{"compound": "wurtzite ZnS", "space_group": "P6_3mc", "system": "starting from the wurtzite structure", "method": "PET-MAD-S 1.6 (machine-learned potential)", "energy per atom referenced to form 1 in space group P63mc [meV/atom]": 2.35}
{"compound": "moissanite-6H (SiC)", "system": "input structure: variant 2 in space group P63mc", "method": "PW91", "remark": "doubtful: it includes the strain energy of another functional's geometry", "energy per atom referenced to form 1 in space group P63mc [meV/atom]": -0.08}